ordered Zn0.5Cd0.5Se0.25Te0.75 [R3m], superlattice with 2/2 periodicity
functional: DFT-PBEsol
hole effective mass (harmonic mean over directions): 0.175 m_e
G_H: 18.02 GPa
E_VRH: 48.06 GPa
elastic tensor component C11: 76.10 GPa
elastic tensor component C12: 34.69 GPa
elastic tensor component C13: 31.34 GPa

ordered Sr0.5Ca0.5TiO3 [P4/mmm], superlattice with 1/1 periodicity
functional: DFT-r2SCAN
calculated bandgap energy: 2.30 eV

Nb5RuSiGe [P-4m2], superlattice with 2/2 periodicity
functional: DFT-PBEsol
elastic tensor component C33: 419.5 GPa
elastic tensor component C44: 93.30 GPa
isotropic Poisson ratio (VRH): 0.279
v_L (polycrystal): 6.385 km s⁻¹
polycrystalline transverse sound velocity: 3.535 km s⁻¹
Debye temperature derived from elastic moduli: 467.7 K

Na2RhSbSe4 [P2/m], superlattice with 1/1 periodicity
functional: BEEF-vdW
calculated bandgap energy: 0.00 eV

Fe3Ni3C2 [P321], superlattice with 1/1 periodicity
functional: DFT-r2SCAN
remark: doubtful
reflectance at 589 nm: 53.19 %
RI at 589 nm: 3.146
extinction coefficient κ (λ = 589 nm): 3.113
RI at 193 nm: 1.579
extinction coefficient κ (λ = 193 nm): 2.005

LaLuK2F8 [P4/mmm], 1 + 1 superlattice
functional: DFT-r2SCAN
strong-absorption onset (α = 10 μm⁻¹): 8.034 eV
reflectance at 589 nm: 4.199 %
RI at 589 nm: 1.516
extinction coefficient κ (λ = 589 nm): 0.000
RI at 193 nm: 1.657
extinction coefficient κ (λ = 193 nm): 0.000

BaSrCuO3 [Pmmn], superlattice with 2/2 periodicity
functional: DFT-PBEsol
electronic density of states near the Fermi level (within about 0.4 eV): 0.124 states/eV per atom
spin polarization P close to the Fermi level: 7.24 %

LiTlCl4 [C2/m]
functional: rev-vdW-DF2
remark: doubtful
hole effective mass (harmonic mean over directions): 1.368 m_e